Computed values

We ran transition-state theory on r2SCAN+rVV10 (no better than guessing on published processes) on the initial uptake of MoCl5 after the inhibitor HCOOH (100 Pa; a layer with a one-molecule gap in each cell wherever it stays) on bare Mo(110) versus amorphous SiO2 with 4.1 OH per nm² (precursor at 10 Pa) (remark: this method missed its lab check on sticking probabilities; first steps on ideal surfaces, not a film's selectivity; one patch of a glass that a learned potential made; the limits are for a further step that takes 1 s or no time; the slab has a lower form; this approach missed its lab check on selectivity; uptake on SiO2 may be too low) and found that its lower limit of log10 of the uptake rate on Mo(110) over that on SiO2 (250 °C) is 8.5 and its upper limit of log10 of the uptake rate on Mo(110) over that on SiO2 (250 °C) is 11.8.